r2SCAN meta-GGA run on RaBaSi (space group Pnma) finished: heat of formation = -0.38 eV/atom